Simulation summary

According to SCAN, CrNb$_3$S$_6$ (P6$_3$22, #182) (spins alternating (0001) planes) has a largest single-site spin moment (m$_{max}$) of 2.766 μ_B. According to PBEsol, Ta$_2$WMo$_2$ (C2/m, #12) (+1.5% biaxial strain in the (001) plane, other dimensions held) has a density of states within about 0.2 eV of the Fermi energy of 0.512 states/eV per atom, an energy relative to the unstrained structure of 12.42 meV per atom and an average in-plane stress (σ$_{xx}$ + σ$_{yy}$)/2 (tensile > 0) of 8.124 GPa.